Computed values

PmP₃O₉ (space group #9) by r²SCAN → electron density of states mass 0.56 m_e, effective density of conduction states at 300 K 1.1e+19 per cm³, distance to the next conduction band 0.50 eV, hole mass 8.9 m_e, hole density of states mass 11 m_e, effective density of valence states at 300 K 9.3e+20 per cm³
CrYI₆ (space group #5) by r²SCAN+U+rVV10 → electron mass (at 7° from [101]) 1.1 m_e, electron mass (along b) 3.1 m_e, electron mass (at 7° from [10−1]) 11 m_e